monoclinic MnCoAs4 (space group P2/m) by SevenNet-0 (machine-learned potential) => ΔEf -0.33 eV/atom
tetragonal Fe9Pt2Pd (space group P4/mmm) by LDA => net magnetization 2.02 μB per atom
tetragonal yttrium(III) oxide (Y2O3) (space group P-421c), under biaxial strain of +2.4% in the (110) plane, other dimensions fixed by HSE06@PBE => computed minimum vertical band gap 4.888 eV [measured: unstrained Y2O3 (cubic, Ia-3): band gap 5.6 eV]
tetragonal La2RuAlO6 (space group P4/mmm) by r2SCAN+rVV10 (remark: doubtful: it includes the strain energy of another functional's geometry) => ΔEf -3.03 eV/atom